1. gas-phase reaction TaFI₄ + HF → TaF₂I₃ + HI: PBE0-D3(BJ)//ωB97X-D3(BJ) (remark: the same calculation in ωB97M-V missed its lab check on activation energies) enthalpy of activation at 298 K (singlet pathway, from separated reactants) 1.7 kJ/mol
2. β-Si₃N₄(0001) surface with 6.0 F atoms and 6.0 NH groups per nm², etch step (*N)2(*NH)SiF + CF4(g) → (*N)2SiF2 + *NH(CF3) (CF4 breaking the Si-N back bond (to *NH)), lateral cell size: 1.50 nm²: HSE06-D3(BJ)//r2SCAN+rVV10 with a ωB97M-V cluster correction (remark: r2SCAN+rVV10 missed its lab check on barriers; a structure isn't fully relaxed) energy barrier from the adsorbed reactants to the transition state 5.01 eV, E(TS) − E(separated reactants) 4.83 eV, E_a,rev (from an intermediate) 2.02 eV, overall activation energy (maximum energy increase from any state to any subsequent state) 5.01 eV
3. diamond(111) bearing one H atom on each of its top C atoms, etch step (*C)3CH + HF(g) → (*C)3CF + H2(g) (HF replacing H), lateral cell size: 0.88 nm²: HSE06-D3(BJ)//r2SCAN+rVV10 (remark: its k-points omit Γ, so the gap may be too wide) vacuum-referenced energy of the slab's lowest unoccupied state after reaction and desorption of any volatile product -0.92 eV
4. hydroxyl-terminated bixbyite In₂O₃(111) with 3.4 bridging OH groups per square nanometer, adsorbed product of the step O-H* + AlCl3 → O-AlCl2* + HCl, coverage 0.56 × 10¹⁴ cm⁻²: r2SCAN on r2SCAN+rVV10 geometries (remark: the product may have lower forms) E_vac(with adsorbate) − E_vac(without adsorbate) 0.99 eV
5. zircon-type ZrSiO₄, nitrogen–aluminum complex (NO–AlSi), charge +3, spin 1/2, about C1 symmetry, nucleus: Zr with 8 O at 2.08 to 2.65 Å, 3.44 Å from the atom with the most spin: r2SCAN on HSE06 geometries (remark: the isotropic part is numerically unsure by about 3 MHz; the isotropic part lacks core polarization; in a test radical the isotropic part was over 25% off the all-electron value) isotropic ⁹¹Zr HFCC -3.58 MHz
6. monoclinic HfO2 (P21/c), Ca on Hf's site next to interstitial H, net spin 0 μB at charge +1 and 1 μB at charge 0, in a metastable form at charge 0: HISS (remark: one charge is never the lowest (negative U); one vibration describes it poorly; from an extrapolated curve; such values missed their lab check) Huang–Rhys factor on the q = +1 potential energy surface, starting from the q = 0 structure 44
7. cyclo[C(CH₂CH₃)CH₂CH₂CH₂CH₂]* on Rh(100): rev-vdW-DF2 (remark: this method missed its lab check) energy of formation from CH₄(g) and H₂(g) 4.32 eV
8. reaction Hf(N(CH3)2)3(NH2)(Cp)* → Hf(N(CH3)2)2(NH2)(Cp)* + N(CH3)2* on Hf/N-terminated HfN(100): rev-vdW-DF2 (remark: this method missed its lab check) forward barrier E_a,fwd, referenced to the adsorbed reactant 0.49 eV
9. dissociation of adsorbed CH₃CH₂I to adsorbed C₂H₅ and I on Mo(110) with 2.3 preadsorbed acetylacetonate ligands per nm², 1.75 nm² cell, acac: acetylacetonate: harmonic transition-state theory on rev-vdW-DF2 (remark: this method missed its lab check on clean surfaces' barriers; the layer has a lower arrangement that the search missed; any barrier to entering the layer is left out) log10(s_r) at 300 °C, with s_r the reactive sticking coefficient without blocking by the layer -0.9
10. cristobalite-like GeSe2 (I-42d), Au on Ge's site: DD-RSH-CAM (remark: spin-orbit coupling matters here, and is left out; less sure for a partly filled d or f shell) ε(-2/-3) − E_v 2.47 eV, E_c − ε(-2/-3) 0.38 eV
11. beta-Ga2O3 (C2/m), Zn on Ga's site, on the Ga site with 4 O neighbours at a mean 1.84 Å, net spin 2 μB at charge +1 and 1 μB at charge 0, in a metastable form at charge 0: DD-r2SCAN + one-dimensional multiphonon theory with HSE06 coupling (remark: the host also self-traps holes; from an extrapolated curve; such values missed their lab check badly, and real capture can be far faster) direct multiphonon-emission cross section for valence-band hole capture at 300 K, q = 0 3.6e-15 cm²
12. barium-doped Hf₀.₇₅Zr₀.₂₅O₂, antipolar orthorhombic phase (Pbca), 3.12% of cation sites doped, 1.56% of oxygen sites vacant as compensation, unstressed, disorder represented by a single Hf₂₃Zr₈BaO₆₃ quasirandom cell: HSE06 on r2SCAN+rVV10 geometries (remark: not checked against measurements) calculated electronic band gap (counting any defect levels) 5.65 eV
13. monolayer Al₂SeTe₂ in the α-In₂Se₃ structure with atomic sequence Se–Al–Te–Al–Te from bottom to top, reference: polar form with bottom tetrahedral metal, AbCaB configuration with both cations octahedral and the middle anion centred, at its own equilibrium lattice constant: r²SCAN (remark: not checked against measurements) relative energy (polar phase set to zero) 234.02 meV per 5-atom cell
14. solid Y(phen)(acac)3, molecular solid in P21/c, primitive cell of 4 formula units, assumed to pack like the corresponding erbium compound: rev-vdW-DF2 mass density 1.379 g/cm^3, unique-axis length 20.795 angstrom
15. amorphous Ga-Zn-O with Ga:Zn = 5:1, O atom (bonded to 2 Ga and 1 Zn; 3.95 Å from the defect) at interstitial H (charge -1; as H on metal; nearest metals Ga at 1.5 Å, Zn at 2.1 Å, Ga at 2.5 Å, Ga at 2.8 Å and Ga at 2.9 Å): LAK on r2SCAN geometries (remark: such values missed their lab check; a learned potential made the glass; usually not the lowest form at this charge) C_Q (e²qQ/h) of ¹⁷O 5.37 MHz
16. amorphous In-Ga-O with In:Ga = 1:5, O atom (neighbours Ga at 1.88 Å (which has 4 O), Ga at 1.92 Å (4 O), In at 2.25 Å (5 O); H at 2.25 Å; 2.25 Å from the defect) at interstitial H (charge -1; as H on metal; nearest metals Ga at 1.7 Å, In at 1.8 Å, Ga at 2.3 Å, In at 2.8 Å and Ga at 3.6 Å): LAK ΔSCF on r2SCAN geometries (remark: not checked against measurements; a learned potential made the glass; usually not the lowest form at this charge; without the cell's charged background, about 0.2 eV higher per unit of positive charge) O 1s XPS binding energy shift vs. the mean over O atoms in the defect-free film -0.40 eV
17. bare α-Al₂O₃ (0001) substrate, F atom (bonded to C, and to Al of the surface) of intact adsorbed CH3F, coverage 0.73 × 10¹⁴ cm⁻²: r2SCAN+rVV10 d_F-C 1.46 angstrom, r(F_ads–Al_surf) 1.89 angstrom, z coordinate relative to the highest non-hydrogen atom of the slab without adsorbate 2.1 angstrom
18. Ga,V-codoped polar orthorhombic HfO₂ (Pca2₁) with 9.38% Ga and 9.38% V on the cation sites, unstressed, disorder represented by a single Hf₂₆Ga₃V₃O₆₄ quasirandom cell: HSE06 on r2SCAN+rVV10 geometries (remark: not checked against measurements) calculated electronic band gap (counting any defect levels) 3.17 eV
19. H-terminated 4H-SiC(0001) (one H per surface Si atom), etch step (*C)Si(OH)3 + H2O(g) + H2O(g) → *CH + H2O(g) + Si(OH)4(g) (H2O breaking the last Si-C back bond, with a second H2O as the proton's relay; once the site has reacted with 2 H2O), lateral cell size: 0.98 nm²: HSE06-D3(BJ)//r2SCAN+rVV10 (remark: r2SCAN+rVV10 missed its lab check on barriers; on the hexagonally stacked one of this polytype's two terraces; other bonds change too) energy barrier from the adsorbed reactants to the transition state 2.56 eV, E(TS) − E(separated reactants) 1.46 eV, overall activation barrier including desorption (largest uphill energy difference from any state to a later one) 2.56 eV
20. polar Pca2_1 Hf₀.₅Zr₀.₅O₂(001) slab between the (110) faces of two tungsten electrodes shorted together, 8 cation planes thick, ordered alloy, bcc W strained to fit the film, abrupt single-domain model, polarization counted from cubic fluorite, with 1 O removed for each outermost cation at its top interface, at the bottom electrode: PBEsol with a finer k-mesh on r2SCAN+rVV10 geometries (remark: the same calculation in r2SCAN+rVV10 missed its lab check; includes any change in the interface's bonding) electron barrier change ΔΦ_n upon polarization switching (away from the electrode minus toward it) -0.62 eV
21. unmodified gold (111), ordered monolayer of the carboxylic acid C12H24O3 (R-COOH → RCOO* + ½ H2, R = 11-hydroxyundecyl), coverage 4.58 molecules nm⁻², 1 per surface cell: BEEF-vdW on rev-vdW-DF2 geometries (remark: not checked against measurements; without the herringbone reconstruction) per-molecule reaction energy ΔE_r (from the uncoated surface and gaseous reactant, ΔE_r < 0 favorable) -0.24 eV, work function Φ of the uncoated substrate 5.34 eV
22. amorphous In-Zn-O with In:Zn = 2:1, O atom (bonded to 3 In and 1 Zn at 2.03 to 2.38 Å), pristine, quenched model 3: LAK on r2SCAN geometries (remark: such values missed their lab check; a learned potential made the glass) C_Q (e²qQ/h) of ¹⁷O 2.16 MHz
23. germanium (100) surface in the 2×1 reconstruction with one hydrogen atom at each end of every dimer, etch step (*Ge)2(*GeH)GeCl + HF(g) → (*Ge)2GeClF + *GeH2 (HF breaking the Ge-Ge dimer bond), lateral cell size: 1.28 nm²: r2SCAN+rVV10 Δμ_⊥ per cell (initial surface → TS, outward positive) 0.00 e Å, Hirshfeld charge of the reacting F in the TS -0.15 e, Hirshfeld charge of the reacting H in the TS 0.08 e, dipole change Δμ per cell along the outward surface normal (adsorbed-product state minus starting surface) -0.02 e Å
24. ordered Mg₀.₇₅Cd₀.₂₅Te (P4̄3m), germanium at the magnesium position (GeMg), chemically ordered alloy: HSE (remark: a further charge may be stable) upper limit of the stable charge-state range 2 e, minimum stable charge state 0.00 e